Calculated properties

- Mo₁₆AgAu [C2/m], -1.6% uniaxial strain along [100]: r2SCAN meta-GGA N(E) within ~0.4 eV of EF 0.816 states/eV per atom, strain-induced change in total energy 2.059 meV per atom, longitudinal stress in uniaxial tension (+) or compression (−) -2.464 GPa
- VTi₂Si₃C₆ [P3m1], +2% uniaxial strain along [11-20], other dimensions held: r2SCAN meta-GGA N(E) within ~0.4 eV of EF 0.285 states/eV per atom, strain-induced change in total energy 5.036 meV per atom, longitudinal stress in uniaxial tension (+) or compression (−) 7.045 GPa
- Ir₂CoPdSi₂ [P3m1], -3% biaxial strain in the (0001) plane: optB88-vdW N(E) within ~0.4 eV of EF 0.648 states/eV per atom, spin polarization near the Fermi level -29.55 %, maximum site-projected spin moment 1.263 Bohr magnetons
- Be₈Ta₃Ti [Fmmm]: HSE06 hybrid DFT N(E) within ~0.4 eV of EF 0.272 states/eV per atom, Voigt–Reuss–Hill shear modulus 155.0 GPa, modulus of elasticity (Hill average) 356.2 GPa, νH 0.149, longitudinal wave velocity of the polycrystalline aggregate 6.805 km s⁻¹, shear sound speed (polycrystalline) 4.370 km s⁻¹